DFT results

We ran LDA on Ga2AlPAs2 (No. 156) and found that its atomic volume is 21 Å³ per atom.
We ran LAK on the titanium chromium carbide Ti4CrC5 (No. 166) (-1.5% biaxial strain in (0001), no Poisson relaxation) and found that its N(E) within ~0.2 eV of E_F is 0.253 states/eV per atom and its largest single-site spin moment (m_max) is 0.000 Bohr magnetons.